r2SCAN run on CaSc4O6 in Cmcm finished: interband part of Im ε(ω) at a photon energy of 0.5 eV = 14, interband part of Im ε(ω) at a photon energy of 0.75 eV = 9.0, interband part of Im ε(ω) at a photon energy of 1 eV = 9.2, interband part of Im ε(ω) at a photon energy of 1.25 eV = 6.9, interband part of Im ε(ω) at a photon energy of 1.5 eV = 5.1, interband part of Im ε(ω) at a photon energy of 2 eV = 1.4
r2SCAN run on Y2Pt6GaB in R-3m finished: interband part of Im ε(ω) at a photon energy of 0.5 eV = 35, interband part of Im ε(ω) at a photon energy of 0.75 eV = 35, interband part of Im ε(ω) at a photon energy of 1 eV = 34, interband part of Im ε(ω) at a photon energy of 1.25 eV = 33, interband part of Im ε(ω) at a photon energy of 1.5 eV = 29, interband part of Im ε(ω) at a photon energy of 2 eV = 23